Bi1 Ga1 Sb1 Ti3 Zr3 [No. 174] by DFT (PBEsol) → volume per atom 19.8 Å³ per atom